Relaxed structures from a DFT study of O on S's site at the Zn core of the 30° Shockley partial in ZnS (F-43m)

They can include metastable forms and reference structures, such as a clean host or a free molecule. Learned potentials proposed many of the starting structures, and made any amorphous part.

The defect in the dipole's cell (OS287Zn288, charge +2), relaxed in r2SCAN:
576
Lattice="20.4859 -18.6917 0.9476 19.2474 18.6917 -1.1336 0 0 15.2456" pbc="T T T"
Zn 12.67 9.684 -0.462
Zn 25.896 9.747 -0.527
S 12.693 12.038 -0.462
S 25.892 12.064 -0.489
S 21.554 5.826 -0.362
Zn 17.113 6.58 -0.363
Zn 23.74 6.623 -0.428
S 17.099 8.918 -0.398
S 23.713 8.942 -0.443
Zn 19.301 9.703 -0.394
S 19.315 12.038 -0.376
Zn 14.913 12.798 -0.389
Zn 21.517 12.83 -0.404
Zn 21.619 3.499 -0.269
S 21.558 15.165 -0.34
Zn 17.182 15.932 -0.303
Zn 26.117 0.754 -0.152
S 24.074 -0.316 -0.078
Zn 19.62 0.387 -0.072
S 11.014 -0.567 0.015
S 17.447 -0.405 -0.031
Zn 13.097 0.375 -0.037
S 22.037 -3.467 0.098
Zn 17.578 -2.734 0.118
Zn 24.232 -2.674 0.116
S 15.398 -3.527 0.216
S 28.747 -3.421 0.22
Zn 15.445 -5.856 0.274
Zn 28.735 -5.809 0.305
S 13.261 -6.667 0.411
Zn 11.039 -2.833 0.382
Zn 8.845 -5.871 0.548
Zn 30.991 -2.772 0.543
S 8.841 -3.554 0.614
S 35.445 -3.547 0.627
Zn 4.509 -2.72 0.741
Zn 9.034 0.395 0.746
S 31.177 -0.398 0.817
S 37.779 -0.417 0.754
Zn 35.607 0.379 0.802
S 4.61 -0.383 0.862
Zn 2.431 0.407 0.917
S 35.738 2.708 0.984
S 9.315 2.697 1.145
Zn 4.819 3.527 1.079
Zn 31.4 3.589 1.092
S 31.425 5.884 1.183
Zn 7.105 6.625 1.224
Zn 29.241 0.613 1.311
S 29.168 2.861 1.303
Zn 25.007 3.449 1.331
Zn 27.018 6.677 1.348
Zn 11.573 3.399 1.427
S 11.558 5.765 1.402
S 24.879 5.782 1.434
S 27.011 8.98 1.366
Zn 24.806 12.854 1.428
Zn 13.77 6.552 1.493
Zn 20.432 6.6 1.538
S 13.775 8.903 1.452
S 20.411 8.931 1.511
Zn 15.985 9.68 1.505
Zn 22.607 9.72 1.47
S 16.008 12.025 1.518
S 22.614 12.05 1.494
Zn 18.217 12.81 1.534
S 16.113 2.699 1.608
S 22.805 2.723 1.602
Zn 18.31 3.482 1.638
S 18.238 5.814 1.551
S 18.265 15.149 1.597
Zn 20.473 15.951 1.575
S 20.747 -0.398 1.837
S 27.276 -0.337 1.772
Zn 22.906 0.405 1.814
S 14.121 -0.415 1.936
Zn 16.306 0.376 1.852
S 23.085 -15.95 2.018
S 18.701 -3.51 2.024
S 25.356 -3.469 2.038
Zn 20.888 -2.729 1.994
Zn 18.701 -15.179 2.057
S 18.76 -12.848 2.13
S 25.372 -12.826 2.105
Zn 20.966 -12.055 2.097
S 20.987 -9.717 2.123
Zn 23.191 -8.937 2.121
S 23.188 -6.592 2.092
Zn 18.756 -5.842 2.102
Zn 25.39 -5.825 2.124
Zn 14.278 -2.742 2.111
Zn 27.552 -2.706 2.072
Zn 14.394 -12.06 2.216
S 27.618 -9.716 2.179
Zn 16.585 -8.953 2.177
S 16.564 -6.627 2.17
S 29.848 -6.598 2.227
S 14.389 -9.747 2.264
Zn 29.835 -8.966 2.275
Zn 12.146 -5.866 2.311
S 12.102 -3.539 2.321
Zn 9.967 -8.952 2.393
S 9.95 -6.637 2.441
Zn 32.077 -5.88 2.388
S 32.114 -3.519 2.45
Zn 34.355 -2.772 2.536
Zn 7.801 -2.73 2.547
S 5.595 -3.508 2.631
S 7.939 -0.391 2.658
S 34.484 -0.423 2.699
Zn 32.352 0.428 2.741
Zn 38.882 0.387 2.67
S 1.328 -0.401 2.808
Zn 5.749 0.41 2.754
Zn 34.669 3.516 2.894
S 5.938 2.742 2.977
S 32.443 2.74 2.984
Zn 8.178 3.493 3.039
S 8.215 5.837 3.132
Zn 30.341 6.669 3.107
S 28.138 5.918 3.248
S 10.454 8.928 3.247
Zn 28.11 3.628 3.264
Zn 10.444 6.566 3.29
Zn 25.896 9.741 3.282
S 25.891 12.058 3.322
S 12.743 2.652 3.393
S 25.998 2.736 3.388
S 14.903 5.792 3.411
S 21.563 5.821 3.438
Zn 17.11 6.574 3.45
Zn 23.757 6.58 3.354
S 17.098 8.913 3.414
S 23.721 8.913 3.355
Zn 12.67 9.684 3.35
Zn 19.301 9.699 3.418
S 12.692 12.038 3.351
S 19.316 12.036 3.436
Zn 14.912 12.797 3.424
Zn 21.517 12.829 3.407
S 19.469 2.713 3.543
Zn 14.956 3.452 3.491
Zn 21.659 3.498 3.507
S 21.559 15.164 3.469
Zn 17.181 15.932 3.511
S 17.455 -0.406 3.749
S 24.025 -0.399 3.737
Zn 19.627 0.388 3.725
Zn 26.161 0.438 3.69
Zn 13.018 0.36 3.847
Zn 21.99 -15.169 3.927
S 22.008 -3.502 3.913
Zn 17.579 -2.734 3.92
Zn 24.201 -2.734 3.93
S 19.779 -15.97 3.956
S 22.06 -12.833 3.998
Zn 17.674 -12.063 4.043
Zn 24.27 -12.048 4.009
S 24.301 -9.705 4.029
Zn 19.881 -8.949 4.032
S 19.864 -6.614 4.011
S 26.523 -6.579 4.04
Zn 22.062 -5.841 3.995
S 15.399 -3.526 4.007
S 28.744 -3.422 4.018
S 15.468 -12.855 4.112
S 17.68 -9.733 4.079
Zn 26.512 -8.936 4.077
Zn 15.453 -5.853 4.076
Zn 28.734 -5.81 4.112
Zn 13.287 -8.971 4.173
S 13.268 -6.657 4.188
S 11.077 -9.715 4.286
Zn 11.03 -2.835 4.284
Zn 8.844 -5.877 4.365
S 8.833 -3.56 4.441
S 35.444 -3.547 4.44
Zn 30.987 -2.774 4.351
Zn 4.51 -2.717 4.548
S 11.025 -0.557 4.58
S 4.617 -0.379 4.643
S 31.18 -0.399 4.625
S 37.779 -0.417 4.57
Zn 8.948 0.414 4.631
Zn 35.608 0.378 4.616
Zn 2.435 0.406 4.713
S 35.732 2.708 4.789
Zn 4.823 3.524 4.882
Zn 31.458 3.6 4.925
S 9.294 2.715 4.964
S 31.442 5.896 4.997
Zn 7.107 6.619 5.033
Zn 29.252 0.628 5.125
S 29.242 2.873 5.159
Zn 11.562 3.399 5.247
S 11.556 5.766 5.216
Zn 27.023 6.676 5.166
S 27.01 8.982 5.18
Zn 24.802 12.847 5.238
Zn 24.895 3.523 5.326
S 24.859 5.838 5.281
Zn 13.769 6.551 5.305
Zn 20.446 6.594 5.347
S 13.775 8.903 5.264
S 20.417 8.925 5.319
Zn 15.987 9.679 5.317
Zn 22.616 9.705 5.269
S 16.009 12.024 5.33
S 22.613 12.038 5.301
Zn 18.219 12.809 5.346
S 16.134 2.704 5.414
S 22.742 2.709 5.442
Zn 18.331 3.486 5.439
S 18.249 5.816 5.359
S 18.268 15.15 5.409
Zn 20.478 15.952 5.387
S 27.319 -0.38 5.633
Zn 22.896 0.387 5.626
S 14.235 -0.429 5.728
S 20.727 -0.403 5.651
Zn 16.381 0.384 5.654
S 23.087 -15.951 5.826
S 18.686 -3.51 5.837
Zn 20.875 -2.734 5.806
Zn 18.697 -15.182 5.867
S 18.758 -12.85 5.941
S 25.372 -12.828 5.912
Zn 20.965 -12.059 5.909
S 20.986 -9.723 5.935
Zn 23.19 -8.944 5.934
S 23.186 -6.602 5.905
Zn 18.75 -5.842 5.915
Zn 25.389 -5.837 5.937
S 25.357 -3.485 5.851
Zn 14.303 -2.754 5.922
Zn 27.565 -2.746 5.896
Zn 14.406 -12.043 6.03
S 27.618 -9.72 5.99
Zn 16.586 -8.947 5.99
S 16.555 -6.62 5.983
S 29.845 -6.599 6.037
S 14.387 -9.728 6.077
Zn 29.833 -8.967 6.086
Zn 12.172 -5.942 6.119
S 12.168 -3.645 6.127
Zn 9.965 -8.956 6.206
Zn 32.073 -5.881 6.199
S 9.953 -6.645 6.254
S 32.11 -3.519 6.26
Zn 34.352 -2.774 6.347
S 5.577 -3.518 6.441
Zn 7.771 -2.722 6.36
S 7.814 -0.388 6.491
S 34.485 -0.426 6.512
Zn 38.892 0.385 6.482
S 1.343 -0.398 6.619
Zn 5.667 0.425 6.578
Zn 32.354 0.426 6.552
Zn 34.691 3.517 6.712
S 32.474 2.736 6.815
S 5.922 2.752 6.793
Zn 8.167 3.494 6.861
S 8.212 5.838 6.949
Zn 30.347 6.672 6.919
Zn 28.109 3.635 7.083
S 28.141 5.923 7.064
Zn 10.441 6.568 7.102
S 10.451 8.931 7.06
Zn 25.9 9.748 7.096
S 25.894 12.065 7.133
S 12.772 2.672 7.198
S 14.914 5.803 7.221
Zn 23.743 6.614 7.198
S 17.105 8.914 7.225
S 23.718 8.937 7.179
Zn 12.668 9.684 7.161
Zn 19.309 9.696 7.228
S 12.689 12.039 7.163
S 19.319 12.033 7.246
Zn 14.91 12.797 7.235
Zn 21.521 12.821 7.217
S 25.996 2.748 7.28
Zn 14.981 3.467 7.297
Zn 21.63 3.497 7.349
S 21.56 5.821 7.261
Zn 17.122 6.576 7.261
S 21.56 15.159 7.282
Zn 17.18 15.932 7.321
S 19.449 2.708 7.369
S 24.023 -0.405 7.548
Zn 26.15 0.445 7.512
S 11.015 -0.564 7.636
S 17.446 -0.404 7.591
Zn 13.099 0.377 7.586
Zn 19.62 0.384 7.55
Zn 21.99 -15.172 7.737
S 22.007 -3.505 7.721
Zn 17.578 -2.732 7.741
Zn 24.201 -2.741 7.738
S 19.777 -15.97 7.766
S 22.06 -12.835 7.81
Zn 24.271 -12.054 7.82
S 24.301 -9.71 7.842
Zn 19.883 -8.949 7.842
S 19.864 -6.615 7.82
Zn 22.061 -5.843 7.804
S 15.398 -3.522 7.838
S 28.747 -3.436 7.843
S 15.475 -12.853 7.923
Zn 17.68 -12.061 7.855
S 17.683 -9.732 7.888
Zn 26.511 -8.941 7.889
S 26.523 -6.585 7.854
Zn 15.451 -5.849 7.896
Zn 28.735 -5.82 7.929
Zn 13.289 -8.966 8.001
S 13.267 -6.652 8.034
Zn 11.041 -2.829 8.005
S 11.079 -9.713 8.1
Zn 8.846 -5.868 8.17
S 8.842 -3.55 8.236
Zn 30.989 -2.775 8.164
S 35.442 -3.548 8.251
Zn 4.51 -2.722 8.364
S 31.178 -0.399 8.436
S 37.78 -0.417 8.379
Zn 9.035 0.395 8.368
Zn 35.608 0.379 8.428
S 4.61 -0.384 8.485
Zn 2.431 0.406 8.54
S 35.737 2.709 8.612
Zn 4.818 3.527 8.701
Zn 31.461 3.597 8.742
S 9.317 2.698 8.768
S 31.443 5.893 8.809
Zn 7.104 6.626 8.847
Zn 29.251 0.627 8.944
S 29.243 2.872 8.98
Zn 11.574 3.4 9.049
S 11.559 5.766 9.024
Zn 27.024 6.682 8.982
S 27.014 8.989 8.992
S 24.86 5.845 9.109
Zn 13.772 6.552 9.113
S 13.776 8.903 9.074
S 20.417 8.924 9.135
Zn 15.987 9.679 9.125
Zn 22.615 9.71 9.098
S 16.009 12.024 9.139
S 22.617 12.043 9.118
Zn 24.808 12.853 9.052
S 16.124 2.701 9.234
Zn 24.9 3.532 9.222
S 18.247 5.811 9.176
Zn 20.444 6.593 9.169
Zn 18.219 12.808 9.154
S 18.265 15.148 9.219
Zn 20.474 15.949 9.195
S 22.748 2.71 9.272
Zn 18.327 3.479 9.27
Zn 22.906 0.388 9.441
S 20.74 -0.406 9.462
S 27.316 -0.377 9.453
Zn 16.308 0.377 9.476
S 23.084 -15.95 9.64
S 18.695 -3.514 9.648
Zn 20.881 -2.736 9.617
S 14.123 -0.412 9.56
Zn 18.701 -15.181 9.682
S 25.371 -12.826 9.729
Zn 20.966 -12.058 9.721
S 20.986 -9.721 9.747
Zn 23.19 -8.944 9.745
S 23.185 -6.601 9.717
Zn 18.755 -5.845 9.726
Zn 25.388 -5.837 9.749
S 25.355 -3.484 9.663
Zn 14.28 -2.739 9.735
Zn 27.561 -2.743 9.712
S 18.76 -12.849 9.755
Zn 14.409 -12.053 9.842
S 27.617 -9.715 9.805
Zn 16.591 -8.951 9.801
S 16.563 -6.626 9.794
S 14.395 -9.741 9.888
Zn 29.833 -8.962 9.901
S 29.843 -6.593 9.859
Zn 12.148 -5.86 9.935
S 12.103 -3.533 9.944
Zn 9.97 -8.943 10.018
Zn 32.073 -5.879 10.012
S 9.951 -6.629 10.066
S 32.108 -3.517 10.076
Zn 34.351 -2.772 10.16
Zn 7.802 -2.729 10.17
S 5.596 -3.509 10.253
S 7.939 -0.39 10.28
S 34.483 -0.424 10.323
Zn 38.883 0.387 10.294
S 1.328 -0.402 10.431
Zn 5.75 0.41 10.377
Zn 32.352 0.429 10.364
Zn 34.68 3.516 10.531
S 5.939 2.742 10.599
S 32.458 2.738 10.643
Zn 8.178 3.494 10.661
Zn 30.341 6.67 10.727
S 8.215 5.838 10.755
Zn 28.116 3.631 10.905
S 28.137 5.921 10.878
Zn 10.444 6.568 10.911
S 10.454 8.929 10.87
Zn 25.896 9.742 10.909
S 25.891 12.059 10.948
S 12.743 2.652 11.015
S 14.904 5.792 11.032
Zn 23.753 6.59 11.037
S 17.099 8.913 11.035
S 23.719 8.921 11.001
Zn 12.67 9.685 10.972
Zn 19.301 9.699 11.038
S 12.692 12.039 10.974
Zn 14.912 12.798 11.045
Zn 21.517 12.829 11.027
Zn 14.956 3.452 11.111
S 21.564 5.82 11.082
Zn 17.11 6.574 11.07
S 19.316 12.036 11.056
S 21.56 15.165 11.091
Zn 17.182 15.931 11.132
S 19.477 2.714 11.191
S 26.004 2.752 11.173
Zn 21.67 3.498 11.193
Zn 19.627 0.388 11.349
Zn 26.155 0.448 11.332
S 17.455 -0.405 11.374
S 24.024 -0.4 11.364
S 22.008 -3.502 11.535
Zn 17.58 -2.734 11.545
Zn 24.2 -2.733 11.549
Zn 13.018 0.36 11.471
S 19.78 -15.97 11.58
Zn 21.991 -15.168 11.551
S 22.061 -12.832 11.623
Zn 24.271 -12.047 11.634
S 19.865 -6.614 11.635
Zn 22.062 -5.84 11.617
S 15.399 -3.526 11.631
S 15.472 -12.854 11.741
Zn 17.677 -12.062 11.669
S 17.682 -9.732 11.704
S 24.302 -9.703 11.655
Zn 19.882 -8.948 11.656
Zn 26.513 -8.933 11.703
S 26.522 -6.575 11.669
Zn 15.453 -5.852 11.7
Zn 28.73 -5.8 11.747
S 28.733 -3.407 11.672
Zn 13.288 -8.97 11.796
S 13.268 -6.656 11.812
S 11.078 -9.714 11.909
Zn 11.03 -2.834 11.909
Zn 8.844 -5.876 11.99
Zn 30.983 -2.771 11.977
S 8.833 -3.559 12.066
S 35.444 -3.547 12.061
Zn 4.51 -2.717 12.17
S 11.025 -0.556 12.207
S 31.168 -0.393 12.246
S 37.779 -0.418 12.193
Zn 35.608 0.378 12.24
S 4.618 -0.379 12.266
Zn 2.436 0.406 12.335
Zn 8.948 0.414 12.253
S 35.741 2.707 12.422
Zn 4.824 3.526 12.505
S 9.293 2.715 12.585
Zn 31.421 3.598 12.569
S 31.43 5.892 12.622
Zn 29.249 0.646 12.74
Zn 7.108 6.621 12.657
S 29.19 2.884 12.837
S 11.555 5.765 12.837
Zn 27.011 6.672 12.798
S 27.006 8.975 12.805
Zn 11.56 3.398 12.868
S 24.871 5.788 12.948
Zn 13.768 6.552 12.925
S 13.775 8.903 12.885
S 20.411 8.931 12.945
Zn 15.986 9.68 12.937
Zn 22.606 9.719 12.901
S 22.609 12.048 12.927
Zn 24.801 12.849 12.862
S 16.126 2.703 13.038
S 18.241 5.818 12.984
Zn 20.435 6.602 12.978
S 16.01 12.025 12.951
Zn 18.219 12.811 12.966
S 18.269 15.151 13.03
Zn 20.479 15.953 13.008
S 22.811 2.719 13.121
Zn 18.319 3.489 13.067
Zn 25.012 3.458 13.221
S 20.731 -0.397 13.276
S 27.298 -0.296 13.307
Zn 16.379 0.383 13.278
Zn 22.894 0.396 13.256
S 23.089 -15.95 13.449
Zn 20.881 -2.728 13.431
S 14.234 -0.431 13.352
Zn 18.703 -15.18 13.494
S 25.374 -12.826 13.536
Zn 20.967 -12.054 13.533
S 23.191 -6.59 13.53
Zn 18.751 -5.839 13.539
S 18.692 -3.506 13.461
S 25.359 -3.461 13.476
Zn 14.302 -2.756 13.546
Zn 27.552 -2.687 13.544
S 18.762 -12.848 13.567
S 20.989 -9.717 13.559
S 27.619 -9.718 13.614
Zn 16.582 -8.948 13.614
Zn 23.192 -8.934 13.559
S 16.557 -6.621 13.607
Zn 25.392 -5.818 13.564
Zn 14.397 -12.047 13.655
S 14.382 -9.732 13.701
Zn 29.835 -8.964 13.71
S 29.847 -6.595 13.664
Zn 12.17 -5.947 13.743
Zn 9.963 -8.963 13.83
Zn 32.075 -5.878 13.822
S 12.167 -3.649 13.751
S 9.952 -6.652 13.878
S 32.111 -3.516 13.883
Zn 34.353 -2.773 13.97
Zn 7.771 -2.721 13.984
S 5.576 -3.516 14.065
S 7.814 -0.388 14.114
S 34.48 -0.425 14.133
Zn 38.893 0.386 14.104
S 1.343 -0.397 14.24
Zn 5.667 0.426 14.2
Zn 32.347 0.425 14.174
Zn 34.683 3.517 14.335
S 32.465 2.733 14.439
S 5.922 2.752 14.416
Zn 8.167 3.494 14.484
Zn 30.302 6.627 14.542
S 8.213 5.838 14.571
Zn 27.853 3.545 14.724
S 28.091 5.847 14.687
Zn 10.442 6.566 14.724
S 10.454 8.928 14.681
S 12.766 2.67 14.82
S 14.908 5.803 14.843
O 26.011 2.763 14.904
Zn 14.971 3.467 14.918
S 19.443 2.71 14.991
S 19.783 -15.97 15.391
Zn 21.994 -15.17 15.361
S 22.062 -12.833 15.433
Zn 24.273 -12.05 15.443
S 19.876 -6.601 15.443
Zn 22.074 -5.814 15.427
S 15.472 -12.853 15.546
Zn 17.677 -12.058 15.478
S 17.685 -9.728 15.511
S 24.303 -9.705 15.465
Zn 19.886 -8.939 15.465
Zn 26.513 -8.934 15.511
S 26.524 -6.576 15.476
Zn 13.27 -8.985 15.623
S 11.06 -9.748 15.723
